First-principles data

Crystal	Case	Functional	Remark	Result
gaseous MoMeF	name: fluoro(methyl)molybdenum	B2GP-PLYP-D3(BJ)//ωB97X-D3(BJ)	not checked against measurements; spin-contaminated	vertical electron affinity 0.56 eV
gaseous HfI(NMe2)2	name: bis(dimethylamido)iodohafnium	ωB97M-V//ωB97X-D3(BJ)	not checked against measurements; probably a little low, as the bonds to iodine come out too short	vertical electron affinity 0.38 eV; vertical electron detachment energy of the anion 0.65 eV
gaseous IrF5	name: iridium pentafluoride	CCSD(T)//ωB97X-D3(BJ)	not checked against measurements	vertical electron affinity 4.58 eV; adiabatic electron affinity EA_ad 5.05 eV; vertical electron detachment energy of the anion 5.30 eV
gaseous SnHI3	name: hydridotriiodotin	B2GP-PLYP-D3(BJ)//ωB97X-D3(BJ)	not checked against measurements; probably a little low, as the bonds to iodine come out too short	vertical electron affinity 1.10 eV; vertical electron detachment energy of the anion 2.86 eV
gaseous FeI2(CO)4	name: tetracarbonyldiiodoiron	PBE0-D3(BJ)//ωB97X-D3(BJ)	not checked against measurements; probably a little low, as the bonds to iodine come out too short	vertical electron affinity 1.91 eV; vertical electron detachment energy of the anion 3.46 eV
gaseous InI3	name: indium triiodide	CCSD(T)//ωB97X-D3(BJ)	not checked against measurements; probably a little low, as the bonds to iodine come out too short	vertical electron affinity 1.17 eV; vertical electron detachment energy of the anion 3.05 eV
gaseous TaCl3I	name: trichloroiodotantalum	r²SCAN-D4//ωB97X-D3(BJ)	not checked against measurements; probably a little low, as the bonds to iodine come out too short	vertical electron affinity 1.66 eV; vertical electron detachment energy of the anion 2.22 eV
gaseous BHBr2	name: dibromoborane	ωB97M-V//ωB97X-D3(BJ)	not checked against measurements	vertical electron affinity 0.10 eV; adiabatic electron affinity EA_ad 0.49 eV; vertical electron detachment energy of the anion 1.43 eV